{"formula": "amorphous SiO2 with 2.1 OSiMe3 and 2.1 OH per nm²", "case": "Hf atom (bonded to 4 Br, and to 2 O of the surface) of intact adsorbed HfBr4, coverage 0.69 per nm²", "xc": "HSE06 ΔSCF on r²SCAN+rVV10 geometries", "remark": "not checked against measurements; one small patch, and a learned potential made the glass; the surface is metastable, as it has a lower form; less sure for a transition metal in a compound", "XPS chemical shift of Hf 4f7/2 vs. Hf bonded to 4 Br in HfBr4(g) [eV]": -1.88}
{"formula": "β-N4Si3", "case": "C_Si–Mg_Si center, charge -1, spin 1/2, about C1 symmetry, nucleus: Si with 4 N at 1.70 to 1.74 Å, 1.7 Å from the atom with the most spin", "xc": "r²SCAN on HSE06 geometries", "remark": "the isotropic part lacks core polarization", "Si-29 contact hyperfine constant [MHz]": 27.9, "²⁹Si anisotropic hyperfine parameter b (with A∥ = a + 2b) [MHz]": -0.81}
{"formula": "ferroelectric orthorhombic HfO2", "case": "In_Hf, charge +1, spin 1, about C1 symmetry, nucleus: O with 3 Hf at 2.04 to 2.25 Å, 2.42 Å from the atom with the most spin", "xc": "DD-PBE0 on HSE06 geometries", "remark": "a lower, rearranged state exists; the electron may be partly the host's own", "isotropic part of the ¹⁷O hyperfine tensor [MHz]": -14.5, "¹⁷O dipolar hyperfine coupling T (A∥ = a_iso + 2T) [MHz]": -17.6, "¹⁷O NQCC [MHz]": -3.65, "N↑ − N↓ in the atom's Voronoi cell [electrons]": 0.215}
{"formula": "α-phase Al2O3(0001) surface after hydroxylation, with an areal density of bridging OH of 15.3 nm⁻²", "case": "reaction O-H* + Mn(iPr-amd)2 → O-Mn(iPr-amd)* + HiPr-amd (first ligand exchange; iPr-amd = N,N'-diisopropylacetamidinato), 1.37 nm² cell", "xc": "HSE06-D3(BJ)//r²SCAN+rVV10", "remark": "not checked against measurements; a bond of the adsorbed molecule has already changed", "adsorption energy before reaction (negative if bound) [eV]": -1.63}
{"formula": "cleavage of MoO2Cl2* into MoO2Cl* + Cl* on a Mo3Si(110) slab terminated by Si and pre-covered by 7.4 CH3 per nm²", "case": "1.35 nm² cell", "xc": "harmonic transition-state theory on RPBE//rev-vdW-DF2", "remark": "the layer has a lower arrangement that the search missed; the saddle has no imaginary mode on a rigid slab; the surface itself rearranges; the layer rearranges into a higher form than its reference, and a lower one may exist; may be too fast, as any rise to the separated fragments isn't counted", "common logarithm of the reaction probability per surface collision from the gas phase at 300 °C, layer blocking not included": -28.0}
{"formula": "C-type O3Y2", "case": "Co_Y, charge +2, spin 3, on the Y site with 6 O at a mean 2.28 Å, about C1 symmetry, nucleus: O with 4 Y at 2.20 to 2.37 Å, 5.39 Å from the atom with the most spin", "xc": "HSE06", "remark": "a lower, rearranged state exists", "oxygen-17 hyperfine interaction tensor eigenvalue closest to zero [MHz]": -0.17, "¹⁷O principal hyperfine coupling constant (middle by magnitude) [MHz]": -0.33, "¹⁷O principal hyperfine coupling constant (largest in magnitude) [MHz]": -5.43, "A_iso^core(¹⁷O) [MHz]": 1.49}
{"formula": "magnesium zinc selenide (MgZn7Se8)", "sg": "F-43m", "case": "Cr_i, an ordered alloy, in the growth that favours it most, with chemical potentials relative to the elements of 0 eV for Cr", "xc": "r²SCAN with HSE06 band edges", "remark": "a lower state may be missing; not checked against measurements", "formation energy in the +2 charge state with the Fermi level at the valence band maximum [eV]": -0.51, "formation energy in the +1 charge state with the Fermi level at the valence band maximum [eV]": 0.33, "defect formation energy E^f for a mid-gap Fermi level [eV]": 1.58}
{"formula": "the aqueous cleavage of the Ge-H bond of Ge(GeH3)3-H (a cluster model of germanium) by OH⁻ with N(CH3)4⁺", "case": "3 further explicit waters, etchant at 1 mol/L, its parts already together, direct path with no adduct", "xc": "ωB97M-V/C-PCM//B3LYP-D4", "remark": "this method missed its lab check; the change with temperature is unreliable; ωB97M-V's barriers for Ge and SiGe are far above those from measured etch rates", "log₁₀(k_TST/s⁻¹) per bond (80 °C, [preassociated etchant] = 1 M)": -6.3}
{"formula": "fragmentation of surface-bound AlH(CH3)2 into surface-bound AlH(CH3) and CH3 on NiAl(110) with Al/Ni termination and a pre-existing Ni adlayer of 22.4 atoms nm⁻²", "case": "0.94 nm² cell", "xc": "optB88-vdW//rev-vdW-DF2", "remark": "this method puts whole depositions too far uphill; the surface itself rearranges; the program warned about an electronic state; the layer rearranges into a higher form than its reference, and a lower one may exist; an adsorbed state may be short-lived; it may split as it lands; the layer rearranges into a lower form than its reference", "reaction energy at infinite separation of the adsorbed species [eV]": -0.10}
{"formula": "titanium boride (TiB2)", "sg": "P6/mmm", "case": "migration of the N interstitial, in the fastest direction, along [001], under 1 bar each of NH3 and H2, as if the solution stayed dilute and no compound formed", "xc": "r²SCAN + harmonic transition-state theory", "remark": "not checked against measurements; one hop wasn't confirmed by a DFT saddle, so a barrier may be higher; reaching this path from the most stable site may cost more", "log10 P (permeability in atoms/m/s, T = 100 °C)": -54.0, "log10 P (permeability in atoms/m/s, T = 400 °C)": -19.5, "log10 P (permeability in atoms/m/s, T = 800 °C)": -3.3}
{"formula": "diamond cubic Si", "sg": "Fd-3m", "case": "Te_Si–Te_Si center, charge +2, atom: Si with 3 Si at 2.33 to 2.35 Å and 1 Te at 2.58 Å, 2.6 Å from the defect", "xc": "r²SCAN ΔSCF", "remark": "such values missed their lab check; one k-point can split like atoms by about 0.3 eV; the frozen core may make Si's shifts 10 to 20% too large", "Si 2p XPS chemical shift relative to the defect-free host [eV]": 1.06, "initial-state term of ΔEB(Si 2p) (defective minus perfect crystal) [eV]": 1.11, "final-state contribution to the Si 2p core-level shift relative to the perfect crystal [eV]": -0.05}
{"formula": "anatase TiO2 (101) (bulk I41/amd, free-standing slab, 6 cation layers)", "case": "2×1 cell, bare, doped with 1 Al for Ti and 1 interstitial H per 39 Å² cell, dopants in the second cation layer", "xc": "r²SCAN on r²SCAN+rVV10 geometries", "remark": "not checked against measurements", "solution energy (taking up corundum and H2O and giving off rutile TiO2) [eV per Al]": 0.031, "Δ(E_vac,near − E_vac,far) on doping (faces near to and far from the dopants) [eV]": -0.12}
{"formula": "wurtzite GaN", "sg": "P63mc", "case": "S on N's site next to a vacancy of N, in its lowest form at each charge", "xc": "r²SCAN", "remark": "the pair may not be bound; not checked against measurements", "V_rel (q = +2, EF = VBM) [Å3]": 12.8, "V_rel (q = +2, EF = CBM) [Å3]": 24.3, "strain derivative of the defect formation energy, dE_f/dε, for biaxial tension in the (001) plane, q = +2, EF at the VBM [meV/%]": -266, "lowest slope of formation energy vs. tensile strain among defect orientations, uniaxial stress along [100], charge +2, Fermi level at the valence band maximum [meV/%]": -114, "upper limit over orientations of the formation energy vs. tensile strain slope, uniaxial stress along [100], charge +2, Fermi energy at the valence band edge [meV/%]": -69}
{"formula": "surface reaction HCOOH_ads → HCO_ads + OH_ads on Ru(0001) with a Cl precoverage of 5.9 × 10¹⁴ atoms/cm²", "case": "1.02 nm² cell", "xc": "r²SCAN+rVV10//rev-vdW-DF2", "remark": "the same calculation in rev-vdW-DF2 missed its lab check on clean surfaces' barriers; the barrier may be too high, as the path starts above the reactants' lowest state", "ETS − EIS, with the adsorbed reactant as initial state [eV]": 0.95, "transition-state energy relative to the separately adsorbed products [eV]": 0.81, "ΔETS relative to the clean surface (gas-phase reference for both) [eV]": 0.71}
{"formula": "gallium aluminum phosphide (GaAl3P4)", "sg": "P-43m", "case": "Sc_Ga, an ordered alloy, with the pure elements as reservoirs", "xc": "HSE06", "remark": "a hybrid suits this metal reservoir poorly; not checked against measurements", "defect formation energy E^f for a mid-gap Fermi level [eV]": -0.74, "equilibrium charge state for a mid-gap Fermi level [e]": 0.00, "formation energy in the 0 charge state with the Fermi level at the valence band maximum [eV]": -0.74}
{"formula": "O-deficient, Ca-doped monoclinic Hf0.75Zr0.25O2 (P21/c), 3.12% of cation sites holding Ca and 1.56% of O sites empty for charge neutrality", "case": "stress-free, one quasi-random Hf23Zr8CaO63 cell", "xc": "LDA", "remark": "not checked against measurements", "relative energy (polar Pca2_1 phase = 0) [meV per formula unit]": -39.8}
{"formula": "amorphous 3:1:1 indium-gallium-zinc oxide", "case": "O atom (bonded to 3 In at 2.04 to 2.23 Å), defect-free, quenched sample 6", "xc": "LAK on r²SCAN geometries", "remark": "such values missed their lab check; a learned potential made the glass", "¹⁷O quadrupole coupling C_Q (eQV_zz/h) [MHz]": 5.77}
{"formula": "heavily doped GaSb (F-43m) with 3.12% substitution of Sb by Te ([Te] = 5.5×10²⁰ cm⁻³)", "case": "periodic array of neutral dopants, at the undoped r2SCAN+rVV10 lattice, no spin-orbit coupling", "xc": "TASK on r²SCAN geometries", "remark": "not checked against measurements", "height of the Fermi level above the conduction band bottom for rigid-band doping of the pure crystal to the same free-electron density [eV]": 0.546, "N(EF) of the undoped host with rigid bands filled to the same electron concentration [per eV per cm³]": 2.8e+21}
{"formula": "amorphous 1:4:1 indium-gallium-zinc oxide", "case": "Ga atom (bonded to 5 O; 2.89 Å from the defect) at an O vacancy holding one H (charge -1; as H on metal; the missing O was bonded to 2 Ga; nearest metals Ga at 1.9 Å, Ga at 2.3 Å, Zn at 2.6 Å, Ga at 2.9 Å and Zn at 3.0 Å)", "xc": "LAK on r²SCAN geometries", "remark": "such values missed their lab check; a learned potential made the glass; metals trap two of the electrons, and in HSE06 such forms are almost never as stable as charge +1", "NQCC C_Q for Ga-71 [MHz]": 10.1}
{"formula": "aqueous conversion of [Cd(H3SiO4)(OH)(H2O)4] (distorted octahedral, singlet, ligand bound by 1 O, protonated at O ×3) to [Cd(H3SiO4)(OH)(H2O)2] (tetrahedral, singlet, ligand bound by 1 O, protonated at O ×3)", "case": "balanced by liquid water; ligand, in any protonation state: silicate", "xc": "PBE0-D3(BJ)/SMD//B3LYP-D4 with no outer waters", "remark": "not checked against measurements", "standard ΔG at 25 °C [kJ/mol]": -9.0}
{"formula": "rock-salt MgO", "case": "Nb_Mg, net spin 1 μB at charge +2 and 2 μB at charge +1", "xc": "r²SCAN", "remark": "such values missed their lab check", "ΔE_rel at q = +2, initial geometry q = +1 [eV]": 1.19, "Huang–Rhys factor in charge state +2, starting from the geometry of charge state +1": 14, "effective harmonic phonon energy of the q = +2 potential energy curve in the +2/+1 configuration coordinate diagram [meV]": 79, "ΔE_rel at q = +1, initial geometry q = +2 [eV]": 1.25, "Huang–Rhys factor in charge state +1, starting from the geometry of charge state +2": 15, "effective harmonic phonon energy of the q = +1 potential energy curve in the +2/+1 configuration coordinate diagram [meV]": 77}
{"formula": "heavily cadmium-doped GaP (F-43m, 1.5×10²¹ dopant atoms/cm³ on 6.25% of the gallium sites)", "case": "periodic array of neutral dopants, at the undoped r2SCAN lattice, no spin-orbit coupling", "xc": "TASK on r²SCAN geometries", "remark": "not checked against measurements", "p/NA": 1}
{"formula": "Ru at the Σ3 (112)[1-10] symmetric tilt grain boundary in fcc Ir", "case": "one solute atom per 0.72 nm²", "xc": "GGA-PBEsol", "remark": "the same calculation in r2SCAN missed its lab check", "min E_seg vs. substitutional solute in bulk Ir (E_seg < 0: segregation favored) [eV]": 0.01}
{"formula": "the gas-phase ligand exchange MoH(O)2Br + AlH3 → MoH2(O)2 + AlH2Br", "xc": "ωB97X-D3(BJ)", "ΔS_rxn at 298 K and 1 bar [J/(mol K)]": 6.0, "ΣZPE(products) − ΣZPE(reactants) [kJ/mol]": 3.9}
{"formula": "3C-CSi", "sg": "F-43m", "case": "Cr_Si, 3C polytype, charge +1, spin 1/2, about D2d symmetry, nucleus: C with 4 Si at 1.88 to 1.90 Å, 4.74 Å from the atom with the most spin, mean of 4 alike", "xc": "HSE06", "¹³C hyperfine tensor eigenvalue with the smallest absolute value [MHz]": -0.69, "middle principal component of the carbon-13 HFC tensor (ordered by magnitude) [MHz]": -0.80, "A(¹³C) principal value (largest in magnitude) [MHz]": -2.18, "core-polarization correction to the ¹³C Fermi-contact hyperfine coupling [MHz]": 0.79}
{"formula": "amorphous 4:1:1 indium-gallium-zinc oxide", "case": "In atom (bonded to 5 O; 3.78 Å from the defect) at interstitial H (charge -1; as H on metal; nearest metals Ga at 1.6 Å, In at 2.0 Å, In at 3.1 Å, In at 3.3 Å and In at 3.4 Å)", "xc": "LAK on r²SCAN geometries", "remark": "such values missed their lab check, which had only other elements; a learned potential made the glass; usually not the lowest form at this charge; includes a lasting rearrangement of the glass", "¹¹⁵In NMR quadrupolar coupling parameter C_Q [MHz]": -171}
{"formula": "amorphous InGaZnO4 surface with 6.9 OH groups per nm²", "case": "band of the O-C stretch of CH2 bonded to C and O (mixed with the C-C stretch of CH3 bonded to C; 2 modes per cell) at the reacting site after the step O-H* + Si(OEt)4 → O-Si(OEt)3* + EtOH, 1.2 nm² cell", "xc": "GGA-PBEsol", "remark": "such values missed their lab check in r2SCAN+rVV10; one small patch, and a learned potential made the glass; the product may have lower forms", "intensity-weighted average harmonic wavenumber [cm-1]": 1060}
{"formula": "aluminum-assisted abstraction MoO2Br2* + Al* → MoO2Br* + AlBr* on Mo(110) precovered with 14.3 Al per nm²", "case": "1.12 nm² cell", "xc": "RPBE//rev-vdW-DF2", "remark": "an adsorbed state may be short-lived; it may split as it lands", "transition-state energy relative to the separately adsorbed reactants [eV]": 0.44}
{"formula": "cubic SZn", "case": "S_Zn, net spin 1 μB at charge +1 and 0 μB at charge 0", "xc": "HISS", "remark": "this method missed its lab check", "(+/0) CTL above the VBM [eV]": 0.89, "(+/0) CTL below the CBM [eV]": 3.03}
{"formula": "first transition state in the aqueous cleavage of the In-O bond of In(OH)2(H2O)-OZn(OH)(H2O)2 (a cluster model of an oxide of In, Ga, Zn or Sn, such as IGZO or ITO) by oxalic acid", "case": "3 further explicit waters, etchant at 1 mol/L, a path on which the metal first binds the new group; at this point: In-O forms", "xc": "ωB97M-V/SMD//B3LYP-D4", "In-O Wiberg bond order (forming bond)": 0.15}
{"formula": "HfZrO4", "sg": "Pc", "case": "Fe on Hf's site, net spin 5 μB at charge +1 and 6 μB at charge 0", "xc": "HISS", "remark": "the same atoms are lower as another defect; the spin is unsure; such values missed their lab check", "ΔE_rel at q = +1, initial geometry q = 0 [eV]": 1.03, "Huang–Rhys factor in charge state +1, starting from the geometry of charge state 0": 26, "effective harmonic phonon energy of the q = +1 potential energy curve in the +1/0 configuration coordinate diagram [meV]": 33, "ΔE_rel at q = 0, initial geometry q = +1 [eV]": 1.45, "Huang–Rhys factor in charge state 0, starting from the geometry of charge state +1": 39, "effective harmonic phonon energy of the q = 0 potential energy curve in the +1/0 configuration coordinate diagram [meV]": 33}
{"formula": "amorphous HfO2 film on amorphous InGaZnO4", "case": "O atom (bonded to 3 Hf at 2.02 to 2.15 Å; 0.5 Å from the defect's centre; 2.3 Å into the amorphous HfO2 from the interface) at an O vacancy (charge +2; 1.9 Å into the amorphous HfO2 from the interface) in a stack", "xc": "r²SCAN ΔSCF on HSE06 geometries", "remark": "atoms' shifts narrowly missed their lab check; one small model of the interface; includes a wider rearrangement of the stack; atoms move off their sites; the defect has rebonded away from its first site", "O 1s binding energy shift relative to the average inside the defect-free amorphous HfO2 [eV]": 0.46}